ZnCd2Se3 in Imm2, missing cadmium atom, optimal growth conditions for forming the defect
functional: r2SCAN+rVV10 with HSE06 band edges
defect formation energy with E_F halfway between the VBM and CBM: 1.60 eV

2H-ZnSe, selenium self-interstitial, optimal growth conditions for forming the defect
functional: r2SCAN with HSE06 band edges
defect formation energy with E_F halfway between the VBM and CBM: 2.33 eV

molybdenite (MoS2) in P6_3/mmc, nickel at the molybdenum position, optimal growth conditions for forming the defect
functional: r2SCAN+rVV10 with HSE06 band edges
defect formation energy with E_F halfway between the VBM and CBM: 2.99 eV

Cu3PSe4 in I-42m, Mg on Cu's site, site 2a at 0 0 0, in the growth that favours it most
functional: r2SCAN with HSE06 band edges
remark: further charges may be stable
defect formation energy with E_F halfway between the VBM and CBM: 0.95 eV

wurtzstannite ZnCu2GeS4, lithium at the zinc position, optimal growth conditions for forming the defect
functional: r2SCAN with HSE06 band edges
defect formation energy with E_F halfway between the VBM and CBM: 0.01 eV

TbLiSe2 in R-3m, fluorine at the selenium position, optimal growth conditions for forming the defect
functional: r2SCAN with HSE06 band edges
remark: further charges may be stable
defect formation energy with E_F halfway between the VBM and CBM: -0.05 eV

Ti5BaO11 in P2_1/c, hydrogen at an interstitial site, optimal growth conditions for forming the defect
functional: r2SCAN with HSE06 band edges
remark: further charges may be stable
defect formation energy with E_F halfway between the VBM and CBM: -0.35 eV

Al4CdAs4Se in R3m, magnesium at the aluminum position, lattice site 3a (0 0 0.59), growth environment most favourable for its incorporation
functional: r2SCAN with HSE06 band edges
remark: further charges may be stable
defect formation energy with E_F halfway between the VBM and CBM: 0.43 eV

Rb2(OH)Br in P21/m, O vacancy, in the growth that favours it most
functional: r2SCAN+rVV10 with HSE06 band edges
remark: further charges may be stable
defect formation energy with E_F halfway between the VBM and CBM: 0.33 eV

AgAlSeS in Cc, Se vacancy, in the growth that favours it most
functional: r2SCAN with HSE06 band edges
defect formation energy with E_F halfway between the VBM and CBM: 2.14 eV

SnAg2Te2Se in Cmc2_1, missing tin atom, optimal growth conditions for forming the defect
functional: r2SCAN+rVV10 with HSE06 band edges
defect formation energy with E_F halfway between the VBM and CBM: 0.96 eV

InBiSe3 in R3m, missing indium atom, optimal growth conditions for forming the defect
functional: r2SCAN+rVV10 with HSE06 band edges
remark: further charges may be stable
defect formation energy with E_F halfway between the VBM and CBM: 1.44 eV